DFT results

Ta3Si2Ge4 in C2; PBEsol; mean nearest-neighbour (NN) distance of silicon for a coordination number of 14: 2.900 Å; mean nearest-neighbour (NN) distance of germanium for a coordination number of 14: 2.905 Å